DFT results

formula	symmetry	system	method	remark	migration barrier for diffusion in three dimensions (without zero-point energy) [eV]	migration barrier for diffusion in three dimensions (with zero-point energy) [eV]
cobalt metal (Co)	P6₃/mmc, #194	nitrogen diffusing interstitially, FM	RPBE	this method missed its lab check on diffusivities	1.21	1.19